Crystal & Space group & Method & DOS near E_F (about ±0.2 eV) [states/eV per atom] & Mean Fermi speed [10⁵ m/s] \\
\hline
SrMg2Y & P4/mmm & HSE06 & 0.849 & 3.836 \\